{"compound": "Pb3S2Se", "space_group": "C2/m, no. 12", "method": "PBE", "volume [Å³/atom]": 28.0}
{"compound": "ThRu2Sn2", "space_group": "I4/mmm", "method": "PBEsol", "bulk modulus [GPa]": 141}
{"compound": "FeB-type TiSi", "system": "-3% uniaxial strain along [100]", "method": "r2SCAN", "computed band gap [eV]": 0.00, "experiment": "unstrained TiSi (Pnma): band gap = 0 eV (metallic, no gap)"}
{"compound": "PtNiSi2", "space_group": "P21/m, no. 11", "system": "Pm order with 50% unlike pairs", "method": "r2SCAN", "density of states within about 0.4 eV of the Fermi level [states/eV per atom]": 0.303}
{"compound": "BaSrFeBiO6", "space_group": "F-43m", "system": "+2.4% biaxial strain in the (001) plane", "method": "LDA", "remark": "not the ground state; doubtful", "density of states within about 0.2 eV of the Fermi level [states/eV per atom]": 0.080, "spin polarisation near the Fermi level [%]": -72.21}
{"compound": "ZnSiO3", "space_group": "R32", "method": "PBE+D3", "remark": "doubtful", "hole mass (harmonic mean over directions) [m_e]": 1.294}
{"compound": "SrSn2Si2", "space_group": "P-3m1", "method": "MACE-MPA-0 (machine-learned potential)", "elastic constant C44 [GPa]": 24.57, "Poisson's ratio (Hill average)": 0.401}
{"compound": "stishovite (SiO2)", "space_group": "P42/mnm, no. 136", "system": "at 8 GPa", "method": "PBE+D3(BJ)", "hole mass (harmonic mean over directions) [m_e]": 1.216, "shear modulus (Hill average) [GPa]": 219.8, "Young's modulus (Hill average) [GPa]": 538.2, "elastic constant C11 [GPa]": 458.8, "elastic constant C12 [GPa]": 249.2, "experiment": "SiO2 (stishovite (rutile structure), P42/mnm) at ambient pressure: shear modulus = 220 GPa (298 K, isotropic average), C11 = 453 GPa (298 K), C12 = 211 GPa (298 K); SiO2 (stishovite, P42/mnm): Young's modulus = 536.16 GPa (298 K, isotropic aggregate average from single-crystal elastic constants)"}
{"compound": "Th3Al2", "space_group": "P4/mbm", "system": "-1.5% biaxial strain in the (001) plane", "method": "PET-MAD-S 1.6 (machine-learned potential)", "energy relative to the unstrained cell [meV/atom]": 0.746, "mean in-plane stress, positive in tension [GPa]": -0.346}
{"compound": "Sr2BN2Br", "space_group": "R-3m, no. 166", "system": "-3% biaxial strain in the (0001) plane", "method": "PBEsol", "volume [Å³/atom]": 20.5}
{"compound": "ordered TiS0.5Se1.5", "system": "ultrathin sheet", "method": "LDA", "work function [eV]": 5.60}
{"compound": "ordered AgInSe0.5Te1.5", "space_group": "C2, no. 5", "system": "+1.2% biaxial strain in the (001) plane", "method": "PBEsol", "lattice constant a [Å]": 14.13, "lattice constant b [Å]": 6.416, "lattice constant c [Å]": 6.230, "density [g/cm³]": 5.961, "mean distance to the nearest neighbour [Å]": 2.676, "shortest distance from Te to its first shell of neighbours [Å]": 2.742}